First-principles data

r2SCAN meta-GGA gives Ca<sub>5</sub>TaN<sub>5</sub> in Pbcm an rms atomic displacement of calcium per Cartesian direction at 0 K of 0.047 angstrom, an rms atomic displacement of tantalum per Cartesian direction at 0 K of 0.028 angstrom and an rms atomic displacement of nitrogen per Cartesian direction at 0 K of 0.060 angstrom.

r2SCAN meta-GGA gives CuMg<sub>2</sub>O<sub>3</sub> in C2/m an rms atomic displacement of copper per Cartesian direction at 0 K of 0.039 angstrom, an rms atomic displacement of magnesium per Cartesian direction at 0 K of 0.048 angstrom and an rms atomic displacement of oxygen per Cartesian direction at 0 K of 0.053 angstrom.

r2SCAN+U gives vanadium(III) oxyfluoride (VOF) in P2<sub>1</sub> an rms atomic displacement of vanadium per Cartesian direction at 0 K of 0.038 angstrom, an rms atomic displacement of oxygen per Cartesian direction at 0 K of 0.054 angstrom and an rms atomic displacement of fluorine per Cartesian direction at 0 K of 0.058 angstrom.

r2SCAN+rVV10 gives KAs<sub>4</sub>O<sub>6</sub>Br in P6/mmm an rms atomic displacement of potassium per Cartesian direction at 0 K of 0.072 angstrom, an rms atomic displacement of arsenic per Cartesian direction at 0 K of 0.042 angstrom, an rms atomic displacement of oxygen per Cartesian direction at 0 K of 0.064 angstrom and an rms atomic displacement of bromine per Cartesian direction at 0 K of 0.059 angstrom.